Computed values

crystal  system  method  remark  activation barrier (from the adsorbed state) [eV]  transition-state energy (relative to the separated reactants) [eV]  reverse barrier (from the adsorbed products) [eV]  overall barrier (largest rise from any state to a later one, desorption included) [eV]
α-cristobalite SiO₂(101) with 4.9 Q3 silanols (single Si-OH) per nm²  reaction O-Cu(acac)* + N2H4 → O-Cu(NHNH2)* + Hacac (co-reactant's ligand exchange; following O-H* + Cu(acac)2 → O-Cu(acac)* + Hacac; the grafted Cu is bonded to one O of the surface), 1.63 nm² cell  HSE06-D3(BJ)//r2SCAN+rVV10 with a ωB97M-V cluster correction  r2SCAN+rVV10 missed its lab check on barriers  1.98  0.60  0.13  2.01
H-terminated Ge(111) (one H per surface Ge atom)  etch step (*Ge)GeBr3 + HCl(g) → *GeH + GeBr3Cl(g) (HCl breaking the last Ge-Ge back bond), 1.25 nm² cell  HSE06-D3(BJ)//r2SCAN+rVV10 with a ωB97M-V cluster correction  r2SCAN+rVV10 missed its lab check on barriers; a barrierless path may exist  2.67  2.42  2.29  2.67